Formula & Symmetry & Functional & θ$_{D}$^el [K] \\
\hline
BaSrAl4O8 & P1 & PBEsol & 448.9 \\
trigonal Y$_{2}$SSeH$_{2}$ & No. 164 & vdW-DF3-opt2 & 489.4 \\
orthorhombic SnGeSi$_{4}$ & No. 44 & PET-OMAD-S (machine-learned potential) & 376.0 \\
monoclinic AgAl$_{2}$O$_{3}$Cl & No. 8 & PBEsol & 296.2 \\
orthorhombic RbKAuAs & No. 40 & MACE-MPA-0 (machine-learned potential) & 128.9 \\
HfPb2 & Cmcm & PBEsol & 170.0 \\
monoclinic ordered Sr$_{0.5}$Ca$_{0.5}$N$_{2}$ & No. 5 & PBEsol & 421.8 \\
hexagonal LiCaBi & No. 186 & PBEsol & 157.1 \\
tetragonal ordered Mg$_{0.2}$Cd$_{0.8}$S & No. 119 & BEEF-vdW & 229.2 \\
trigonal Sr$_{3}$Ti$_{2}$ZrO$_{9}$ & No. 164 & HSE06 & 655.6 \\
trigonal In$_{2}$GaAlSb$_{4}$ & No. 156 & PBEsol & 221.6 \\
orthorhombic PtPdCoNi & No. 74 & PET-OMat-S (machine-learned potential) & 360.8 \\